Simulation summary

Eu2Co4AsP3 [Amm2] was studied in r2SCAN meta-GGA (remark: doubtful: it relaxed to a cell whose proportions differ from the given one's by over 8%), where its magnetization M equals 1.68 μB/atom.
cubic Cu2 Ir1 Pt1 [Fm-3m, cubic] (on the lattice of PtAgCu2) was studied in GGA-PBEsol, where its magnetization M equals 0.19 μB/atom.
Within PBEsol+SOC, Cu2AlBiO6 [R3] is found to have a magnetization M of 0.20 μB/atom.
Within rev-vdW-DF2, monoclinic Fe2 O7 Sb2 [C2/m, monoclinic] (remark: not the ground state) is found to have a magnetization M of 0.75 μB/atom.